First-principles data

At the r²SCAN+rVV10 level, a V(S)[0] center (site 4 of 4) in monoclinic MnS₂ [Pm] (supercell size: 24 atoms, chemical potential limit: Mn-rich) (remark: doubtful) shows a ΔEf of -0.04 eV.
At the GGA-PBEsol level, a V(O)[0] center (next to 3 Li, 1 Mg and 2 Ru) in monoclinic Li₂MgRuO₄ [P2/m] (32-atom simulation cell, with respect to the elemental phases) shows a ΔEf of 3.52 eV.
At the HSE level, a Hᵢ[0] center in triclinic Cs₂Hg₃Ge₂S₈ [P-1] (30-atom simulation cell, with respect to the elemental phases) (remark: doubtful: it includes the strain energy of another functional's geometry) shows a ΔEf of 1.88 eV.
According to AM05, a neutral Ir interstitial in YIr6Ge3Si [P-6m2] (33-atom cell, from the pure elements) (remark: doubtful: it includes the strain energy of another functional's geometry) has a ΔEf of 3.76 eV.
At the r²SCAN level, a Mo(Zr)[0] center in orthorhombic ZrNbMo [Imma] (36-atom simulation cell, with respect to the elemental phases) shows a ΔEf of 1.05 eV.
According to r²SCAN, a V(I)[0] center (site 2 of 4) in monoclinic TlAlI₄ [P2₁/c] (24-atom simulation cell, with respect to the elemental phases) has a ΔEf of 2.81 eV.
At the HSE level, a V(Ti)[0] center (13-fold site) in tetragonal Ti₄FeZn [P4/mmm] (24-atom simulation cell, with respect to the elemental phases) (remark: doubtful: it includes the strain energy of another functional's geometry) shows a ΔEf of 4.15 eV.
At the HSE level, a Cᵢ[0] center in tetragonal Nb₅MoSn₂ [P-4m2] (32-atom simulation cell, with respect to the elemental phases) (remark: doubtful: it includes the strain energy of another functional's geometry) shows a ΔEf of 0.93 eV.
At the r²SCAN level, a neutral C interstitial in Ca6Zn5Sn [Immm] (24-atom cell, from the pure elements) shows a ΔEf of 0.84 eV.
According to r²SCAN, a V(Sc)[0] center (next to 1 As, 3 Bi and 2 P) in monoclinic Sc₄PAsBi₂ [P2/m] (32-atom simulation cell, with respect to the elemental phases) has a ΔEf of 3.59 eV.
According to r²SCAN, a neutral Ge vacancy in Y2Co3Ge [P63/mmc] (36-atom cell, from the pure elements) (remark: doubtful: the cells may be in different spin or electronic states, so their differences needn't come from the stated change) has a ΔEf of 0.99 eV.
According to OFR2, a Zn(Hf)[0] center (site 1 of 2) in hexagonal Hf₄AuZnC₂ [P-6m2] (32-atom simulation cell, with respect to the elemental phases) (remark: doubtful: it includes the strain energy of another functional's geometry) has a ΔEf of 2.93 eV.
At the DFT-LDA level, a V(Ti)[0] center (site 1 of 3) in monoclinic MgTi₅Ni₆ [C2/m] (24-atom simulation cell, with respect to the elemental phases) (remark: doubtful: it includes the strain energy of another functional's geometry) shows a ΔEf of 1.28 eV.
According to PET-OMat-S (machine-learned potential), a Co(Ti)[0] center (next to 4 Co, 1 Rh and 9 Ti) in tetragonal Ti₄RhCo [P4/mmm] (24-atom simulation cell, with respect to the elemental phases) has a ΔEf of 0.64 eV.
At the SOGGA11 level, a Nb(W)[0] center in trigonal Nb₅WC₃ [P3m1] (36-atom simulation cell, with respect to the elemental phases) (remark: doubtful: it includes the strain energy of another functional's geometry) shows a ΔEf of -0.73 eV.
At the DFT-LDA level, a Liᵢ[0] center in orthorhombic In₂GaAl₂As₅ [Imm2] (30-atom simulation cell, with respect to the elemental phases) (remark: doubtful: it includes the strain energy of another functional's geometry) shows a ΔEf of -0.01 eV.
At the r²SCAN level, a V(Pd)[0] center (site 1 of 5) in tetragonal Pd₁₂In₃Sb [P4/mmm] (32-atom simulation cell, with respect to the elemental phases) shows a ΔEf of 1.24 eV.
According to GGA-PBEsol, a V(Mg)[0] center in orthorhombic MgMoO₄ [Cmcm] (36-atom simulation cell, with respect to the elemental phases) has a ΔEf of 9.79 eV.
According to rVV10, a neutral Br-on-I antisite in Mn2Cl2BrI [Cm] (24-atom cell, from the pure elements) has a ΔEf of -0.56 eV.
According to SevenNet-l3i5 (machine-learned potential), a V(Ti)[0] center (6-fold site) in tetragonal Ba₂Ti₅O₉ [P4/mmm] (32-atom simulation cell, with respect to the elemental phases) has a ΔEf of 6.76 eV.
According to DFT-LDA, a Nᵢ[0] center in tetragonal RhPtNiAl₃ [P4mm] (24-atom simulation cell, with respect to the elemental phases) (remark: doubtful: it includes the strain energy of another functional's geometry) has a ΔEf of 0.21 eV.
According to HSE, a V(In)[0] center in hexagonal Zr₄InC₂Se [P-6m2] (32-atom simulation cell, with respect to the elemental phases) (remark: doubtful: it includes the strain energy of another functional's geometry) has a ΔEf of 3.00 eV.
According to r²SCAN+rVV10, a Sn(Pb)[0] center in monoclinic Pb₂CdSn₂S₅ [C2/m] (30-atom simulation cell, with respect to the elemental phases) has a ΔEf of 0.48 eV.
At the r²SCAN+D3(BJ) level, a V(Sr)[0] center in rhombohedral SrCa₂TeO₆ [R-3] (40-atom simulation cell, with respect to the elemental phases) shows a ΔEf of 8.96 eV.